Formula  Space group  Functional  Remark  Mixing energy relative to KZn₄AsO₃ and KMg₄AsO₃ in the P6̄m2 structure [meV atom⁻¹]
KMg2Zn2AsO3  Amm2  WC  doubtful: the cell and its end members may not have kept one structure  -39.17